Within HSE06, a tin-on-germanium substitution in Sr2ZrGeO6 in No. 225 (1-in-4 replacement) is found to have a theoretical widest gap near the Fermi level of 5.985 eV and a theoretical gap between filled and empty levels of 5.985 eV.